Simulation summary

rev-vdW-DF2 predicts that the reaction Co(acac)2* → Co(CH3C(O)CHC(CH2)O)(acac)* + H* on Si-terminated CoSi2(111) precovered with 2.7 acac per nm² (1.49 nm² cell, acac: acetylacetonate) (remark: this method missed its lab check on clean surfaces' barriers; an adsorbed state may be short-lived; the barrier may be far too high, as the path may not begin at the reactant's lowest pose; the surface itself rearranges; the layer rearranges into a higher form than its reference, and a lower one may exist; the search may have missed a lower arrangement of the layer) has an activation barrier from the adsorbed reactant of 1.94 eV. r2SCAN+rVV10//rev-vdW-DF2 gives the dissociation of adsorbed BHCl into adsorbed BH and Cl on Rh(100) (remark: the same calculation in rev-vdW-DF2 missed its lab check) an activation barrier from the adsorbed reactant of 0.02 eV. optB88-vdW//rev-vdW-DF2 predicts that the splitting of an AlI adsorbate into aluminum and iodine adatoms on the Ni2Al3(10-11) face terminated by its aluminum layer (remark: the same calculation in rev-vdW-DF2 missed its lab check) has an activation barrier from the adsorbed reactant of 0.17 eV and an energy of the transition state relative to the gas-phase reactant of -2.14 eV. rev-vdW-DF2 gives the reaction IrF6* → IrF5* + F* on Ir(111) precovered with 7.8 O per nm² (1.03 nm² cell) (remark: this method missed its lab check on clean surfaces' barriers) an activation barrier from the adsorbed reactant of 1.06 eV, an energy of the transition state relative to the gas-phase reactant of -0.48 eV and an energy of the transition state less that on the clean surface, both relative to the gas of 1.69 eV. r2SCAN+rVV10//rev-vdW-DF2 predicts that *CH3CH2I → *C2H5 + *I on CH2CHCH2*-precovered Ru(0001), 2.9 CH2CHCH2* nm⁻² (simulation cell of 1.02 nm² in the surface plane) (remark: the same calculation in rev-vdW-DF2 missed its lab check on clean surfaces' barriers; the program warned about an electronic state) has an activation barrier from the adsorbed reactant of 0.08 eV, a reverse activation barrier from the separately adsorbed products of 1.97 eV and an energy of the transition state less that on the clean surface, both relative to the gas of 0.26 eV. optB88-vdW//rev-vdW-DF2 gives the dissociation of adsorbed HI into adsorbed H and I on Mo(110) with 8.9 preadsorbed Cl atoms per nm² (simulation cell of 1.12 nm² in the surface plane) (remark: the same calculation in rev-vdW-DF2 missed its lab check on clean surfaces' barriers; the layer rearranges into a higher form than its reference, and a lower one may exist; the barrier may be too low, as DFT didn't follow the whole path) an activation barrier from the adsorbed reactant of 0.58 eV, a reverse activation barrier from the separately adsorbed products of 1.14 eV and an energy of the transition state relative to the gas-phase reactant of 0.33 eV. RPBE//rev-vdW-DF2 predicts that the reaction Al(Me-amd)(CH3)2* → Al(Me-amd)(CH3)* + CH3* on Al/Ru-terminated RuAl(110) (Me-amd: N,N'-dimethylacetamidinate) has an activation barrier from the adsorbed reactant of 0.21 eV and an energy of the transition state relative to the gas-phase reactant of 0.25 eV. optB88-vdW//rev-vdW-DF2 predicts that the reaction Al(iPr-amd)(C2H5)* → Al(iPr-amd)* + C2H5* on Al/Cu-terminated θ-CuAl2(101) (iPr-amd: N,N'-diisopropylacetamidinate) (remark: the same calculation in rev-vdW-DF2 missed its lab check) has an activation barrier from the adsorbed reactant of 0.86 eV. optB88-vdW//rev-vdW-DF2 predicts that the reaction Mo(PF3)6* → Mo(PF3)5* + PF3* on Si-terminated tetragonal MoSi2(112) precovered with 2.4 H per nm² (simulation cell of 1.65 nm² in the surface plane) (remark: the same calculation in rev-vdW-DF2 missed its lab check on clean surfaces' barriers) has an activation barrier from the adsorbed reactant of 1.20 eV, an energy of the transition state relative to the gas-phase reactant of 0.42 eV and an energy of the transition state less that on the clean surface, both relative to the gas of -0.09 eV. rev-vdW-DF2 gives the reaction CH3N(C)CH2CNCH* → CH3N(C)CH2CNC* + H* on Co(0001) (remark: this method missed its lab check) an activation barrier from the adsorbed reactant of 0.27 eV. rev-vdW-DF2 gives the reaction Al(C2H5)Cl* → AlCl* + C2H5* on Al-terminated NiAl(100) (remark: this method missed its lab check) an activation barrier from the adsorbed reactant of 0.37 eV. RPBE//rev-vdW-DF2 predicts that the elementary step cyclo[CH(SiCl3)CHCHCHCH]* → cyclo[CH(SiCl2)CHCHCHCH]* + Cl* on C54-type TiSi2(131) with mixed Si/Ti termination (lattice setting a < b < c) has an activation barrier from the adsorbed reactant of 0.67 eV and an energy of the transition state relative to the gas-phase reactant of 0.48 eV. optB88-vdW//rev-vdW-DF2 gives the reaction Hf(NH2)CpCl3* → HfCp(NH)Cl3* + H* on Hf/N-terminated HfN(100) (remark: the same calculation in rev-vdW-DF2 missed its lab check) an activation barrier from the adsorbed reactant of 1.07 eV.